Computed values

| formula | case | method | remark | result |
|---|---|---|---|---|
| amorphous indium gallium oxide with an atomic In:Ga ratio of 1:2 | O atom (neighbours Ga at 1.93 Å (which has 4 O), In at 2.17 Å (5 O), In at 2.25 Å (5 O), In at 2.37 Å (6 O)), defect-free, quenched sample 4, 1 eV broadening, energy scale calibrated to ZnO's measured peak | LAK with a full core hole on r2SCAN geometries | such values missed their lab check; a learned potential made the glass | O K-edge XANES onset energy at σ = 0.25 Mb 532.20 eV; intensity-weighted mean energy of the O K-edge absorption (528–548 eV) 538.10 eV; O K-edge XAS peak position (1st of 3 peaks) 533.5 eV; hν at the 2nd of 3 O K-edge absorption maxima 536.5 eV; energy of the 3rd of 3 absorption maxima at the oxygen K edge 538.4 eV |
| amorphous indium zinc oxide with an atomic In:Zn ratio of 5:1 | O atom (neighbours In at 2.10 Å (which has 6 O), In at 2.19 Å (6 O), In at 2.29 Å (6 O), In at 2.39 Å (6 O)), defect-free, quenched sample 6, 1 eV broadening, energy scale calibrated to ZnO's measured peak | LAK with a full core hole on r2SCAN geometries | such values missed their lab check; a learned potential made the glass | O K-edge XANES onset energy at σ = 0.25 Mb 531.06 eV; intensity-weighted mean energy of the O K-edge absorption (528–548 eV) 538.14 eV; O K-edge XAS peak position (1st of 5 peaks) 532.4 eV; hν at the 2nd of 5 O K-edge absorption maxima 535.9 eV; energy of the 3rd of 5 absorption maxima at the oxygen K edge 538.3 eV; O K-edge NEXAFS peak position (4th of 5) 540.7 eV |
| amorphous Ga-Zn oxide (Ga:Zn = 1:2) | O atom (neighbours Ga at 1.86 Å (which has 4 O), Zn at 1.93 Å (4 O), Zn at 1.95 Å (4 O)), defect-free, quenched sample 4, 1 eV broadening, energy scale calibrated to ZnO's measured peak | LAK with a full core hole on r2SCAN geometries | such values missed their lab check; a learned potential made the glass | O K-edge XANES onset energy at σ = 0.25 Mb 532.20 eV; intensity-weighted mean energy of the O K-edge absorption (528–548 eV) 538.47 eV; O K-edge XAS peak position (1st of 4 peaks) 533.8 eV; hν at the 2nd of 4 O K-edge absorption maxima 535.1 eV; energy of the 3rd of 4 absorption maxima at the oxygen K edge 537.7 eV; O K-edge NEXAFS peak position (4th of 4) 543.2 eV |
| a-InGaZnO4 cooled at a rate of 3 × 10¹² K/s | O atom (neighbours Ga at 1.87 Å (which has 5 O), Ga at 1.89 Å (4 O), Zn at 2.00 Å (4 O), In at 2.24 Å (6 O)), defect-free, quenched sample 8, 1 eV broadening, energy scale calibrated to ZnO's measured peak | LAK with a full core hole on r2SCAN geometries | such values missed their lab check; a learned potential made the glass | O K-edge XANES onset energy at σ = 0.25 Mb 532.98 eV; intensity-weighted mean energy of the O K-edge absorption (528–548 eV) 538.96 eV; O K-edge XAS peak position (1st of 2 peaks) 535.3 eV; hν at the 2nd of 2 O K-edge absorption maxima 544.3 eV |
| amorphous mixed oxide of indium, gallium and zinc in the atomic proportions 1:4:1 | O atom (neighbours Ga at 1.84 Å (which has 4 O), Ga at 1.88 Å (5 O), Ga at 1.93 Å (5 O)), defect-free, quenched sample 8, 1 eV broadening, energy scale calibrated to ZnO's measured peak | LAK with a full core hole on r2SCAN geometries | such values missed their lab check; a learned potential made the glass | O K-edge XANES onset energy at σ = 0.25 Mb 533.05 eV; intensity-weighted mean energy of the O K-edge absorption (528–548 eV) 539.06 eV; O K-edge XAS peak position (1st of 2 peaks) 535.5 eV; hν at the 2nd of 2 O K-edge absorption maxima 539.0 eV |
| amorphous In-Ga-Zn oxide (In:Ga:Zn = 10:1:1) | O atom (neighbours Zn at 1.90 Å (which has 5 O), In at 2.13 Å (5 O), In at 2.14 Å (6 O)), defect-free, quenched sample 5, 1 eV broadening, energy scale calibrated to ZnO's measured peak | r2SCAN with half a core hole | such values missed their lab check; a learned potential made the glass | O K-edge XANES onset energy at σ = 0.25 Mb 530.65 eV; intensity-weighted mean energy of the O K-edge absorption (528–548 eV) 538.40 eV; O K-edge XAS peak position (1st of 4 peaks) 533.3 eV; hν at the 2nd of 4 O K-edge absorption maxima 536.1 eV; energy of the 3rd of 4 absorption maxima at the oxygen K edge 538.5 eV; O K-edge NEXAFS peak position (4th of 4) 545.3 eV |
| amorphous indium zinc oxide with an atomic In:Zn ratio of 1:2 | O atom (neighbours Zn at 1.93 Å (which has 4 O), Zn at 1.96 Å (4 O), In at 2.16 Å (6 O), Zn at 2.28 Å (5 O); 3.98 Å from the defect) at an O vacancy (charge 0; the missing O was bonded to 1 In and 3 Zn; nearest metals Zn at 1.5 Å, Zn at 1.7 Å, Zn at 1.8 Å, In at 2.8 Å and In at 2.9 Å), 1 eV broadening, energy scale calibrated to ZnO's measured peak | LAK with a full core hole on r2SCAN geometries | such values missed their lab check; a learned potential made the glass | O K-edge XANES onset energy at σ = 0.25 Mb 531.79 eV; intensity-weighted mean energy of the O K-edge absorption (528–548 eV) 538.37 eV; E_peak of the O K-edge absorption (single peak) 533.8 eV |
| amorphous In-Ga-Zn oxide (In:Ga:Zn = 2:1:1) | O atom (of those within 4 Å) whose 1s level changes most at an O vacancy (charge 0) | r2SCAN with a full core hole | such values missed their lab check; a learned potential made the glass; some sites may ionize in a larger cell; some sites include a lasting rearrangement of the glass | onset energy E_onset of the O K absorption edge at 0.25 Mb (average of the 3 sites with a first coordination shell of 3 In, 1 eV broadening, calibrated against the measured ZnO peak) 531.05 eV; mean E_onset at the O K edge (3 sites bonded to 3 In + 1 Zn, threshold 0.25 Mb, broadening 1 eV, calibrated to expt. ZnO peak) 531.39 eV; onset energy E_onset of the O K absorption edge at 0.25 Mb (average of the 3 sites with a first coordination shell of 4 In, 1 eV broadening, calibrated against the measured ZnO peak) 531.31 eV; O K-edge XAS onset energy averaged over the 3 sites coordinated by 1 In, 1 Ga and 2 Zn (at a cross section of 0.25 Mb, broadened by 1 eV, aligned to the experimental ZnO peak) 531.84 eV; E_centroid (O K-edge XAS, 528–548 eV, 1 eV broadening, calibrated to expt. ZnO peak, avg. of 33 sites) 538.44 eV |
| amorphous indium gallium oxide with an atomic In:Ga ratio of 3:1 | O atom (neighbours Ga at 1.81 Å (which has 4 O), Ga at 1.87 Å (5 O), In at 2.20 Å (6 O)), defect-free, quenched sample 5, 1 eV broadening, energy scale calibrated to ZnO's measured peak | r2SCAN with a full core hole | such values missed their lab check; a learned potential made the glass | O K-edge XANES onset energy at σ = 0.25 Mb 532.12 eV; intensity-weighted mean energy of the O K-edge absorption (528–548 eV) 538.92 eV; O K-edge XAS peak position (1st of 3 peaks) 534.3 eV; hν at the 2nd of 3 O K-edge absorption maxima 537.5 eV; energy of the 3rd of 3 absorption maxima at the oxygen K edge 541.3 eV |